Simulation summary

The (101) face of ordered Hg0.5Cd0.5Se in I-42d, tetragonal (outermost layer half a plane of Hg, subsurface Se and Hg, from the bulk band edges) was studied in r2SCAN+rVV10, where its ionization energy equals 6.0 eV.
Tl8NpS6 in R-3, rhombohedral was studied in HSE06, where its calculated layer band gap equals 1.96 eV.
Within HSE06, Cl on O's site in SrY2O4 in Fd-3m (remark: further charges may be stable) is found to have a transition level above valence band (+1/0) of 5.24 eV and a transition level below conduction band (+1/0) of 0.04 eV.
Within r2SCAN+U, the (10-11) surface of Tl2Nb6VCl18 in R-3 (ending in Cl over V, from the bulk band edges) is found to have an electron affinity of 4.3 eV.
The (210) face of Zn3BeTe4 in P-43m, cubic (outermost layer half a plane of Zn, subsurface Te, Zn (out of ZnBe) and Te and, on the other side, outermost layer Be (out of ZnBe), subsurface Te, half a plane of Zn and Te) was studied in r2SCAN+rVV10, where its mean surface energy equals 0.57 J/m², its empty surface states below conduction bottom equals 0.13 eV and its mean tensile surface stress averaged over directions equals 0.1 N/m.
A Te_As center in RbGe3As3 in Pnma, orthorhombic (site 4c at 0.12 0.25 0.42) was studied in HSE06, where its transition level above valence band (+1/-1) equals 0.95 eV and its transition level below conduction band (+1/-1) equals 0.27 eV.
A La_Ca center in CaAlO(BO3) in Ccc2, orthorhombic (in the growth that favours it most) was studied in r2SCAN with HSE06 band edges (remark: further charges may be stable), where its formation energy with Fermi level in mid gap equals -0.48 eV.
The (0001) surface of Sc3Rh4Cu in R-3m (ending in half a plane of Cu over Rh) was studied in r²SCAN, where its work function equals 4.4 eV.